CsMgN9 in R-3m
functional: r2SCAN
net spin moment: 0.0 Bohr magnetons per atom

Ba4O11Sr2Ta2 in Cm
functional: HSE06
enthalpy of formation: -3.0 eV per atom

ClEu2O4P in R3m
functional: r2SCAN+rVV10
net spin moment: 1.8 Bohr magnetons per atom

BeMnSi2Ti4 in I4/mcm
functional: r2SCAN
net spin moment: 0.0 Bohr magnetons per atom

CaLa2O6Pt in P21/c
functional: HSE06
computed minimum direct energy gap: 4.12 eV

Ba2LuNbO6 in I4/m
functional: DD-RSH-CAM with spin-orbit coupling
computed DD-RSH-CAM Eg(min. direct) − Eg(fundamental): 0.00 eV

In5P3S3 in Pmm2
functional: HSE06
computed bandgap: 1.7 eV

CoGaOsZr in F-43m
functional: r2SCAN
enthalpy of formation: -0.3 eV per atom

KO5TcV in C2/c
functional: r2SCAN+U
volumetric mass density: 4.07 g/cm3
energy above the convex hull of competing phases: 14 meV per atom

Li3Si in Cmmm
functional: PBE
enthalpy of formation: -0.2 eV per atom

CrNiP in Pnma
functional: PBE
enthalpy of formation: -0.5 eV per atom

Co3F15Sc2 in P2/m
functional: r2SCAN+U
E_AFM − EFM at the same geometry: -108.0 meV per magnetic atom
change in E_AFM − EFM per 1% volume expansion: 1.98 meV per magnetic atom
excess volume ΔV/V of the FM configuration over the antiparallel configuration: 0.46 %
ratio of local moment magnitudes in the ferromagnetic state to those in the antiferromagnetic state: 1.01

CrCs2FeS4 in Imm2
functional: r2SCAN
volumetric mass density: 3.29 g/cm3
cohesive energy (E_coh): 3.67 eV per atom

Cl6RbRu in R-3
functional: r2SCAN+rVV10
V/N: 25 Å³ per atom

Ag2NbRbS4 in P-1
functional: r2SCAN
volumetric mass density: 4.04 g/cm3
energy above the convex hull of competing phases: 18 meV per atom
cohesive energy (E_coh): 3.96 eV per atom

BaIn2Te4 in Cccm
functional: HSEsol
net spin moment: 0.0 Bohr magnetons per atom